Calculated properties

Crystal  Space group  System  Theory  Remark  Result
Co1 Pd1 Rh2 Sc4  No. 166  neutral B_{i}, 32-atom supercell, elemental reference states  HSE06  doubtful: it includes the strain energy of another functional's geometry  E_f 1.26 eV
B3 Nb1 Sc1  No. 63  (001) facet, 6.2-Å-thick slab  r2SCAN+D3(BJ)  -  density of electronic states g(E) within roughly 0.2 eV on either side of the Fermi level 0.473 states/eV per atom
Ag3 Ca2 In2  No. 12  (001) facet, 6.5-Å-thick slab  PBEsol  -  workfunction 3.75 eV
As1 Ga6 N2 P3  No. 156  -  HSE06  -  theoretical ε(lowest unoccupied) − ε(highest occupied) 0.000 eV
CmPd3  -  thin (111)-oriented layer, thickness ca. 7 Å, Cm → Zr substitution at the outermost Cm positions  LDA  -  workfunction 5.10 eV
Ga2 Ru1 Sc4 Zn1  No. 166  -  PET-OMat-S (machine-learned potential)  -  elastic constant C44 38.63 GPa; ν (Hill average) 0.286; polycrystalline P-wave velocity 5.293 km/s; isotropic aggregate V_S 2.897 km/s; Debye temperature from elastic wave velocities 365.7 K
Hf1 Se6 Sn1 Ta1  No. 156  Al_{Sn}, substitution level 1/4  rev-vdW-DF2  -  density of electronic states g(E) within roughly 0.4 eV on either side of the Fermi level 0.339 states/eV per atom
Al5 Co2 Ni2 Pt1  No. 123  (110) facet, 4.0-Å-thick slab  r2SCAN+rVV10  -  surface energy 2.27 J/m²
Se1 Sn1 Te1  No. 62  (010) facet, 4.0-Å-thick slab  WC  -  theoretical band-gap energy 0.00 eV
Ca3 Ga2 Ge4  No. 12  As_{Ge} (next to 1 Ga and 2 Ge), substitution level 1/12  optPBE-vdW  -  density of electronic states g(E) within roughly 0.4 eV on either side of the Fermi level 0.262 states/eV per atom
Au1 Pt2 Sn4  No. 166  -  PET-OMat-S (machine-learned potential)  -  bulk modulus B 91 GPa
Si13 Sn3  No. 8  neutral V_{Sn} (site 1 of 3), Si-rich environment, 32 atoms per supercell  PET-OMat-S (machine-learned potential)  -  E_f 2.71 eV